DFT results

formula & space group & system & theory & Seebeck coefficient (1e+18 cm⁻³ doping, 600 K) [μV/K] & Seebeck coefficient (1e+19 cm⁻³ doping, 600 K) [μV/K] & Seebeck coefficient (1e+20 cm⁻³ doping, 600 K) [μV/K] \\
\hline
vysotskite (PdS) & P42/m & electrons & HSE06 + spin-orbit coupling & -488 & -293 & -120 \\